Compound  Method  ρ_calc [g cm⁻³]  Signed distance to the hull of all other phases (positive above) [meV/atom]  lab value
paraguanajuatite (Bi2Se3)  r2SCAN+D4  7.41  -73  density 7500 kg/m³